## BiCrO3 [R3c], wavelength: 193
hybrid DFT (HSE06) results
193 nm refractive index calculated with the HSE06 hybrid functional: 3.12
optical birefringence at a wavelength of 193 nm based on the HSE06 electronic structure: 0.113